Calculated properties

With GFN1-xTB (tight binding), we obtain for B₇P₂As₃Sb₂ in R3m a mean electron mass of 0.41 m_e.
With DFT-r2SCAN, we obtain for MgPb₇SSe₇ in P3m1 a mean electron mass of 0.64 m_e.